Calculated properties

1. vacuum-separated ZrO₂ (110) slab containing 6 cation planes and constructed from the tetragonal structure (space group P42/nmc), top and bottom surfaces each with 2 H₂O added per 26 Å², Miller indices of the 3.6 × 3.6 × 5.2 Å cell: LDA on r2SCAN+rVV10 geometries (remark: the same calculation in r2SCAN+rVV10 missed its lab check; the bare film is only metastable) energy change from the bare film (per H2O taken up, negative if favorable) -2.295 eV
2. slab model of the antipolar orthorhombic Pbca HfO₂ (001) surface (free-standing, 6 cation layers), top and bottom surfaces each with 2 HF added per 52 Å², Miller indices of the 10.0 × 5.2 × 5.0 Å cell: r2SCAN on r2SCAN+rVV10 geometries (remark: not checked against measurements; the bare film is only metastable) energy change from the bare film (per HF taken up, negative if favorable) -2.541 eV
3. free-standing (011) slab of polar orthorhombic (Pca21) Hf₀.₅Zr₀.₅O₂ with 8 cation layers, c as the polar axis, Hf layers alternating with Zr layers, each surface carrying 1 adsorbed HF per 37 Å²: r2SCAN+rVV10 (remark: not checked against measurements; includes the effect of the field from its faces' net charge; the bare film is only metastable; it may have no barrier to the lower form; only metastable) energy change from the bare film (per HF taken up, negative if favorable) -2.639 eV